r2SCAN predicts that AgMoTiHf in P4mm, no. 99 has an average DOS within approximately ±0.2 eV of the Fermi level of 0.769 states/eV per atom and a mean Fermi speed of 3.898 10⁵ m/s.

optPBE-vdW gives Ge3S3Se2Te in P3m1, no. 156 an average DOS within approximately ±0.2 eV of the Fermi level of 0.343 states/eV per atom.

HSE06 predicts that ZnPt3CaSr in R3m, no. 160 (+1.5% [1-100] uniaxial strain) has an average DOS within approximately ±0.2 eV of the Fermi level of 0.244 states/eV per atom, an E_strain of 2.159 meV per atom and a uniaxial tensile stress (negative in compression) of 2.300 GPa.

PBEsol predicts that SnIn in P4/mmm, no. 123 (-1% [100] uniaxial strain) has an average DOS within approximately ±0.2 eV of the Fermi level of 0.492 states/eV per atom and a mean Fermi speed of 11.58 10⁵ m/s.

PBEsol predicts that NiPdGe in P4/nmm, no. 129 (+0.5% [001] uniaxial strain) has an average DOS within approximately ±0.2 eV of the Fermi level of 0.170 states/eV per atom, a Drude ħω_p (rms average over x, y and z) of 3.313 eV, a Drude ħω_p (ab-plane component) of 3.361 eV, a bare c-axis plasma frequency ω_p,c of 3.215 eV, an orientation-averaged ρλ product of 27.97 10⁻¹⁶ Ω m² and a resistivity–mean free path product in the basal plane of 26.25 10⁻¹⁶ Ω m².

LDA predicts that InZn3Ba in I4mm, no. 107 has an average DOS within approximately ±0.2 eV of the Fermi level of 0.608 states/eV per atom.

HSE06 predicts that antiperovskite AlTi3C has an average DOS within approximately ±0.2 eV of the Fermi level of 0.425 states/eV per atom.

PBEsol+SOC predicts that Zn5Au in P-62m, no. 189 (under biaxial strain of -1% in the (0001) plane) has an average DOS within approximately ±0.2 eV of the Fermi level of 0.194 states/eV per atom.

MS-B86bl gives Pd5Co in P-62m, no. 189 an average DOS within approximately ±0.2 eV of the Fermi level of 1.310 states/eV per atom, a spin polarisation of the electronic states near the Fermi level of -75.16 % and a maximum local spin moment of 2.325 μB.

r2SCAN gives NbRuRhPt in Pmmm an average DOS within approximately ±0.2 eV of the Fermi level of 0.493 states/eV per atom, a mean Fermi speed of 5.470 10⁵ m/s, a Drude ħω_p (rms average over x, y and z) of 5.465 eV and an orientation-averaged ρλ product of 10.53 10⁻¹⁶ Ω m².

r2SCAN gives CrAu3 in Pm-3m an average DOS within approximately ±0.2 eV of the Fermi level of 0.331 states/eV per atom, a mean Fermi speed of 6.635 10⁵ m/s and a spin polarisation of the electronic states near the Fermi level of -15.63 %.

HSE06 predicts that TiN in Pm-3m, no. 221 has an average DOS within approximately ±0.2 eV of the Fermi level of 0.308 states/eV per atom, a spin polarisation of the electronic states near the Fermi level of -21.97 % and a maximum local spin moment of 0.408 μB.

r2SCAN predicts that SnAgPdHf in F-43m, no. 216 has an average DOS within approximately ±0.2 eV of the Fermi level of 0.335 states/eV per atom and a mean Fermi speed of 7.240 10⁵ m/s.

rVV10 predicts that ZnMoNbTi in P4mm, no. 99 (-2% [001] uniaxial strain) has an average DOS within approximately ±0.2 eV of the Fermi level of 0.857 states/eV per atom, a mean Fermi speed of 2.793 10⁵ m/s, an E_strain of 3.528 meV per atom and a uniaxial tensile stress (negative in compression) of -3.275 GPa.

r2SCAN gives AlZnZr2 in P4/mmm, no. 123 an average DOS within approximately ±0.2 eV of the Fermi level of 0.786 states/eV per atom, a mean Fermi speed of 3.438 10⁵ m/s, a Drude ħω_p (rms average over x, y and z) of 4.156 eV, a Drude ħω_p (ab-plane component) of 4.745 eV, a bare c-axis plasma frequency ω_p,c of 2.606 eV and an orientation-averaged ρλ product of 11.78 10⁻¹⁶ Ω m².

r2SCAN gives LaPd2Sb in R-3m an average DOS within approximately ±0.2 eV of the Fermi level of 0.358 states/eV per atom, a mean Fermi speed of 6.586 10⁵ m/s, a Drude ħω_p (rms average over x, y and z) of 4.510 eV, a Drude ħω_p (ab-plane component) of 4.969 eV, a bare c-axis plasma frequency ω_p,c of 3.411 eV and an orientation-averaged ρλ product of 17.63 10⁻¹⁶ Ω m².

r2SCAN gives Pt4CrV in Pmmm, no. 47 (+1.5% [010] uniaxial strain) (remark: doubtful) an average DOS within approximately ±0.2 eV of the Fermi level of 0.757 states/eV per atom, a spin polarisation of the electronic states near the Fermi level of 23.00 %, a maximum local spin moment of 2.880 μB, an E_strain of 1.836 meV per atom and a uniaxial tensile stress (negative in compression) of 2.752 GPa.

LDA predicts that W2RuPt in P4/mmm has an average DOS within approximately ±0.2 eV of the Fermi level of 0.504 states/eV per atom, a mean Fermi speed of 6.263 10⁵ m/s, an arithmetic mean of the Voigt and Reuss shear moduli of 190.2 GPa, a modulus of elasticity (Hill average) of 483.4 GPa, an elastic modulus C11 of 500.8 GPa and an elastic modulus C12 of 313.2 GPa.

HSE06 predicts that AlGaAg2Sr in Imm2, no. 44 (lattice parameters set to SrAg2GaSn values) has an average DOS within approximately ±0.2 eV of the Fermi level of 0.360 states/eV per atom.

r2SCAN predicts that Ti2MgC in R-3m, no. 166 has an average DOS within approximately ±0.2 eV of the Fermi level of 0.522 states/eV per atom, a mean Fermi speed of 2.907 10⁵ m/s, a Drude ħω_p (rms average over x, y and z) of 3.051 eV, a bare c-axis plasma frequency ω_p,c of 2.572 eV, an orientation-averaged ρλ product of 17.68 10⁻¹⁶ Ω m² and a resistivity–mean free path product in the basal plane of 15.35 10⁻¹⁶ Ω m².

HSEsol gives Pd4YMg in F-43m, no. 216 an average DOS within approximately ±0.2 eV of the Fermi level of 0.326 states/eV per atom, an arithmetic mean of the Voigt and Reuss shear moduli of 51.79 GPa, a modulus of elasticity (Hill average) of 138.0 GPa, an elastic modulus C11 of 190.0 GPa, an elastic modulus C12 of 110.1 GPa and an elastic modulus C44 of 61.60 GPa.

PBEsol+SOC gives Co3Ir5 in P4/mmm, no. 123 an average DOS within approximately ±0.2 eV of the Fermi level of 1.254 states/eV per atom, a maximum local spin moment of 1.206 μB and a largest magnitude of the atomic orbital moment μ_L of 0.073 μB.

r2SCAN predicts that Ti4ZnInO2 in P-6m2 (+1.2% biaxial strain in the (10-10) plane) has an average DOS within approximately ±0.2 eV of the Fermi level of 0.683 states/eV per atom, an E_strain of 3.296 meV per atom and an average in-plane stress (σ_xx + σ_yy)/2 (tensile > 0) of 3.203 GPa.

r2SCAN gives Ga2Co2La in I4/mmm, no. 139 an average DOS within approximately ±0.2 eV of the Fermi level of 0.467 states/eV per atom.